Simulation summary

r²SCAN gives Al2InPd9 [P4/mmm, tetragonal] an electrons per atom (filled shells, Al 3p) of 1.9 and a band centre from the Fermi level (filled shells, Al 3p) of -3.90 eV.
r2SCAN+rVV10 gives TiIn3Y3Se8 [R-3m, rhombohedral] an electrons per atom (filled shells, Se 4p) of 4.6 and a band centre from the Fermi level (filled shells, Se 4p) of -3.39 eV.
r²SCAN gives ReK2Rb2CsO6 [C2/m, monoclinic] an electrons per atom (filled shells, Cs 5p) of 5.9, a band centre from the valence band top (filled shells, Cs 5p) of -7.84 eV, an electrons per atom (filled shells, Rb 4p) of 5.9, a band centre from the valence band top (filled shells, Rb 4p) of -10.38 eV, an electrons per atom (filled shells, K 3p) of 6.0 and a band centre from the valence band top (filled shells, K 3p) of -12.18 eV.
r2SCAN+U gives RuNiTeO6 [P-31c, trigonal] an electrons per atom (filled shells, Te 5p) of 1.3, a band centre from the Fermi level (filled shells, Te 5p) of -7.33 eV, an electrons per atom (filled shells, O 2p) of 4.9 and a band centre from the Fermi level (filled shells, O 2p) of -4.61 eV.
r²SCAN predicts that In3TlEu2 [P3m1, trigonal] has an electrons per atom (filled shells, Tl 6p) of 2.0, a band centre from the Fermi level (filled shells, Tl 6p) of -2.46 eV, an electrons per atom (filled shells, In 5s) of 1.0, a band centre from the Fermi level (filled shells, In 5s) of -5.95 eV, an electrons per atom (filled shells, In 5p) of 2.0 and a band centre from the Fermi level (filled shells, In 5p) of -2.53 eV.
r²SCAN gives Cu2Pd2Hf3As4 [Pm, monoclinic] an electrons per atom (filled shells, Hf 5d) of 3.1, a band centre from the Fermi level (filled shells, Hf 5d) of -3.32 eV, an electrons per atom (filled shells, Pd 4d) of 9.2, a band centre from the Fermi level (filled shells, Pd 4d) of -3.86 eV, an electrons per atom (filled shells, Cu 3d) of 9.7 and a band centre from the Fermi level (filled shells, Cu 3d) of -3.91 eV.
r²SCAN gives CaOs4Si2 [Cmmm] an electrons per atom (filled shells, Os 5d) of 7.0, a band centre from the Fermi level (filled shells, Os 5d) of -3.87 eV, an electrons per atom (filled shells, Si 3p) of 3.2 and a band centre from the Fermi level (filled shells, Si 3p) of -4.12 eV.
r²SCAN predicts that Pd2Mg4La [Cmmm, orthorhombic] has an electrons per atom (filled shells, La 5d) of 2.2, a band centre from the Fermi level (filled shells, La 5d) of -2.09 eV, an electrons per atom (filled shells, La 4f) of 0.1, a band centre from the Fermi level (filled shells, La 4f) of -1.86 eV, an electrons per atom (filled shells, Pd 4d) of 9.5 and a band centre from the Fermi level (filled shells, Pd 4d) of -3.22 eV.